Calculated properties

HSE03 run on Ti2VC2N (C2/m, #12) finished: mean density of states in a window of roughly ±0.4 eV centred on E_F = 0.319 states/eV per atom